Calculated properties

Within DFT (LDA), Ta-site-substituted KTaO₃ in the perovskite structure (4 Nb per 8 f.u.) (single special quasi-random cell, stress-free bulk, Cc, pseudocubic a ≤ b ≤ c, single domain, 0 K, fixed strain) (remark: the same calculation in r2SCAN+rVV10 missed its lab check; seems to include a switch that may be irreversible; the cell is polar, so this may be a frozen ferroelectric's response; the soft mode is very sensitive to the pseudopotentials) is found to have an a-axis relative permittivity between −1 and +1 MV/cm of 203, a P_ind at 1 MV/cm along the less polarizable of +a and −a of 8.50 μC/cm², an a-axis stored energy density U at 1 MV/cm for the stiffer polarity of 3.50 J/cm³, an induced polarization P_ind (1 MV/cm, E ∥ a, softer sense) of 27.33 μC/cm² and a Wst (1 MV/cm, E ∥ a, softer sense) of 3.56 J/cm³.
Within rev-vdW-DF2, the reaction Ru(acac)3(g) + 45/16 Al(CH3)3(g) → Ru(s) + 45/16 Al(acac)(CH3)2(g) + 3/8 CHCCHCO(g) + 9/4 CH4(g) (acac: acetylacetonate) (remark: this method missed its lab check, putting depositions too far uphill) is found to have a ΔE_rxn (electronic) of -6.35 eV, a reaction free energy at 200 °C with each gas at 1 bar of -7.12 eV, a reaction free energy at 300 °C with each gas at 1 bar of -7.28 eV and a reaction free energy at 400 °C with each gas at 1 bar of -7.44 eV.
the (111) surface of CoSi₂, terminated by a Si-Co-Si trilayer and initially bare, after adsorbing 3.6 Br per square nanometre (surface area of 1.10 nm² per cell) was studied in rev-vdW-DF2//r2SCAN+rVV10, where its electronic work function equals 4.87 eV and its Δφ vs. the unmodified surface equals -0.43 eV.
P in an interstitial position in bixbyite In₂O₃ (+5 charge state, 1 × 10²⁰ defects per cm³, excluding phonon scattering by free carriers) was studied in HSE06 (partly with r2SCAN force constants) + T-matrix and Boltzmann transport (remark: the same calculation in r2SCAN missed its lab check on dopants that give free carriers; the defect's scattering is probably a little low; rough, as an atom is too loosely held to be harmonic), where its drop in κ_lat at T = 300 K equals 58 % and its extra thermal resistivity at T = 300 K equals 110 m K/kW.
an M-phase (P21/c) Hf₀.₅Zr₀.₅O₂ (001) film with 6 layers of metal ions and vacuum on both sides (Hf–Zr plane-alternated film, 2×1 periodicity, bare, 2 La_Hf and 1 V_O per cell of area 53 Å², dopants in the surface cation layer on the lower-vacuum-level side of the undoped film) was studied in r2SCAN+rVV10 (remark: not checked against measurements; includes a lasting rearrangement of the host), where its mean effective co-ordination number of lanthanum equals 4.6, its average La bond length equals 2.359 Å, its avg. La partial charge (Bader) equals 2.15 e, its minimum distance between lanthanum atoms equals 4.62 Å, its nearest oxygen vacancy–lanthanum distance equals 2.31 Å and its mean Δ(bond vector) far from dopants equals 0.02 Å.
Within G0W0@r2SCAN + r2SCAN relaxation energies, Ta in an interstitial position in wurtzite BeO (space group P6₃mc, #186) (remark: a lower state may be missing; not converged with the cell's size; spin-orbit coupling matters here, and is left out; less sure for a partly filled d or f shell; the host's gap may be too narrow; not checked against measurements) is found to have a charge-state transition level (2-/-) referenced to the VBM of 8.78 eV.
Li at the Ga position adjacent to H in an interstitial position in gallium nitride (GaN) (most stable configuration of each charge state) was studied in hybrid DFT (HSE06) (remark: not checked against measurements), where its defect level E(0/-1) − Ev, hydrostatic strain with ΔV/V₀ = -1.5% equals 0.565 eV, its defect level E(0/-1) − Ev, hydrostatic strain with ΔV/V₀ = +1.5% equals 0.606 eV, its thermodynamic transition level ε(0/-1) relative to the valence band maximum under -2% biaxial strain in the (001) plane equals 0.501 eV, its thermodynamic transition level ε(0/-1) relative to the valence band maximum under +2% biaxial strain in the (001) plane equals 0.547 eV, its CTL (0/-1) from the valence band edge at -1% strain, [100] uniaxial loading, most favourable orientation equals 0.547 eV and its CTL (0/-1) from the valence band edge at +1% strain, [100] uniaxial loading, most favourable orientation equals 0.587 eV.
Within DFT (r2SCAN), an In atom (bonded to 4 O; to 5 O without the defect; 3.75 Å from the defect) at an O vacancy (charge +2; the missing O was bonded to 1 In and 2 Ga; nearest metals In at 1.9 Å, Ga at 2.5 Å, Ga at 2.6 Å, Ga at 3.0 Å and Ga at 3.3 Å) in a-In–Ga–Zn–O with cation ratio In:Ga:Zn = 2:3:1 (remark: not checked against measurements; a learned potential made the glass; without the cell's charged background, about 0.2 eV higher per unit of positive charge; with the core hole its sign may differ) is found to have an initial-state In 1s binding energy relative to the average for indium in the defect-free film of 0.10 eV and an initial-state chemical shift of the In 1s XPS binding energy from the same atom's defect-free value of 0.15 eV.